Computed values

Formula, Space group, Functional, ε2^inter(0.5 eV), ε2^inter(0.75 eV), ε2^inter(1 eV), ε2^inter(1.25 eV), ε2^inter(1.5 eV), ε2^inter(2 eV)
Sc2HfTe4, C2/m, r2SCAN+rVV10, 33, 25, 17, 10, 6.8, 6.6